First-principles data

| Formula | System | Functional | Highest power factor over relaxation time (with a coefficient of at least 100 microvolt per K, 300 K) [×10¹⁰ W/(m K² s)] |
|---|---|---|---|
| I-copper tungsten sulfide | electron carriers | r2SCAN + SOC | 6.6 |